DFT results

crystal & space group & case & method & Bader charge of the Zr atom (defect charge +1) [e] \\
\hline
ordered In0.25Al0.75As & P-43m & point defect Zr_Al, ordered phase of the alloy & DFT (r2SCAN) & 1.82 \\